First-principles data

Calculations on the band of the Ge-H stretch of GeH bonded to Si (one mode per cell) at the reacting site after the step GeH3* → GeH* + H2(g) (at two bonded surface atoms (Si-GeH3 and Si-H)) on otherwise H-covered Si(110) (1.3 nm² cell) with PBEsol (remark: not checked against measurements; the product may have lower forms) yield an IR intensity per cell with the field normal to the surface of 2.1 km/mol.
With r²SCAN+rVV10, we obtain for the band of the twist of CH2 bonded to C and N (3 modes per cell) at the reacting site after the step N-H* + Hf(NEtMe)4 → N-Hf(NEtMe)3* + HNEtMe on α-cristobalite SiO2(101) surface with 4.9 NH2/nm² (cell area 1.6 nm²) (remark: not checked against measurements; one of several forms of this termination; the product may have lower forms) an IR intensity per cell with the field normal to the surface of 14 km/mol.